crystal & symmetry & system & functional & result \\
\hline
Ge$_{3}$Si$_{3}$N$_{8}$ & C2 & neutral N-site vacancy (site 3 of 4), 28-site supercell & PBE & maximum atom-resolved spin moment 0.622 μB \\
TaMoN2 & P-3m1 & (10-10) surface, 7.4 Å film & PBE & electronic density of states near the Fermi level (within about 0.2 eV) 0.386 states/eV per atom \\
CaInAl2As & P3m1 & (11-20) surface, 6.6 Å film & PBE & surface energy per unit area 0.43 J/m2 \\
Al$_{2}$NP & P3m1 & neutral Al antisite on the P site, 36-atom simulation cell, with respect to the elemental phases & PET-OMat-S (machine-learned potential) & E$_{form}$ 2.95 eV \\